DFT results

The magnesium-calcium pair (Mg$_{Al}$–Ca$_{Al}$) in wurtzite aluminum nitride (charge +1, spin 3/2, about Cs symmetry, nucleus: Al with 4 N at 1.86 to 1.90 Å, 5.24 Å from the atom with the most spin, mean of 2 alike) was studied in DD-PBE0 on HSE06 geometries (remark: a state with opposed spins is lower; the ground state is unsure), where its aluminum-27 nuclear quadrupole coupling eQV_zz/h equals 6.30 MHz and its net spin within the atom's Voronoi cell equals -0.004 electrons.
Within HSE06, the oxygen-yttrium pair (O$_{i}$–Y$_{Al}$) in α-alumina (R-3c) (charge +1, spin 1/2, about C1 symmetry, nucleus: Al with 6 O at 1.77 to 1.96 Å, 1.79 Å from the atom with the most spin) is found to have an aluminum-27 nuclear quadrupole coupling eQV_zz/h of -9.47 MHz, a η$_{EFG}$ of 0.28, a net spin within the atom's Voronoi cell of -0.004 electrons, an integrated s spin density inside the atomic PAW sphere of -0.002 electrons and a site-projected net spin of p character (PAW sphere) of -0.003 electrons.